compound & space group & functional & remark & result \\
\hline
ZrWGe & P-62m & PET-OMAD-S (machine-learned potential) & - & elastic stiffness constant C44 108.6 GPa; ν_VRH 0.290; longitudinal sound speed in the polycrystalline material 5.142 km/s; S-wave velocity of the polycrystalline material 2.796 km/s; Debye temperature ΘD from the average sound velocity 360.9 K \\
Ca2IrCuN2 & Pmmm & r²SCAN & without LO-TO splitting & maximum zone-center phonon frequency (no LO-TO splitting) 937 cm-1 \\